{"formula": "clean (110) surface of InP", "case": "etch step *InCl + HCl(g) → *InCl-Cl + H (on 1 P), where Cl is shared with In (HCl splitting its H-Cl bond; once the site has reacted with 1 HCl), surface area of 1.47 nm² per cell", "xc": "HSE06-D3(BJ)//r2SCAN+rVV10", "remark": "not checked against measurements; a higher saddle may lie on the way; the saddle covers only a later part of the step", "activation barrier from the start of the path [eV]": 0.91, "TS energy relative to separated reactants [eV]": -0.65}
{"formula": "hydroxylated α-cristobalite SiO2(101) (single silanols, 4.9 OH/nm²)", "case": "reaction Ga-O-H* + InMe3 → Ga-O-InMe2* + CH4 (next cycle's ligand exchange; following O-H* + GaMe3 → O-GaMe2* + CH4 and then O-GaMe2* + H2O → O-GaMe(OH)* + CH4 and then O-GaMe(OH)* + H2O → O-Ga(OH)2* + CH4; the grafted Ga is bonded to one O and one OH of the surface), in-plane supercell area of 1.63 nm²", "xc": "r2SCAN+rVV10", "remark": "the reference surface relaxed to a lower form; the starting fragment isn't quite the equation's", "highest occupied level of the slab relative to the vacuum level before the reaction [eV]": -7.74, "vacuum-referenced LUMO level of the slab prior to the reaction [eV]": -1.67, "change in the supercell dipole moment along the outward surface normal from the pre-reaction surface to the TS [e Å]": 0.26}
{"formula": "HZO (HfZrO4)", "sg": "#7", "case": "pair made of a substitutional yttrium impurity at the hafnium site and a substitutional titanium impurity at the hafnium site, polar orthorhombic phase, alternating Hf/Zr (001) layers, charge state -1", "xc": "r2SCAN", "q_Bader(O) averaged over 2 atoms 3.0 Å from the defect center [e]": -1.35, "Bader partial charge q on one oxygen atom lying 3.2 Å from the defect center [e]": -1.28, "Bader partial charge q on one zirconium atom lying 3.4 Å from the defect center [e]": 2.66, "Bader partial charge q on one oxygen atom lying 3.7 Å from the defect center [e]": -1.31, "Bader partial charge q on one oxygen atom lying 3.8 Å from the defect center [e]": -1.34, "q_Bader(O) averaged over 2 atoms 3.9 Å from the defect center [e]": -1.33}
{"formula": "orthorhombic Hf0.5Zr0.5O2(100) on amorphous SiO2", "case": "O vacancy with added Cl (charge +1; 0.1 Å into the amorphous SiO2 from the interface; nearest its centre are Cl at 0.0 Å, Hf at 2.5 Å and Zr at 2.5 Å) in a stack", "xc": "PBEsol on HSE06 geometries", "remark": "atoms' shifts narrowly missed their lab check; one small model of the interface; the alloy is an ordered stand-in", "initial-state shift in the 1s binding energy of one oxygen atom caused by the defect centered 3.6 Å away [eV]": 0.47, "initial-state O 1s BE shift due to the defect for the atom with the lower of 2 distinct values 3.7 Å from its center [eV]": 0.15, "change in O 1s binding energy on introducing the defect (initial-state model, single atom, higher in value of 2 kinds of site 3.7 Å from the defect centre) [eV]": 0.22}